KH2PO3Se (Cm); SevenNet-l3i5+D3(BJ) (machine-learned potential); lowest q = 0 optical phonon frequency ν_opt (minus sign if imaginary) 77.31 1/cm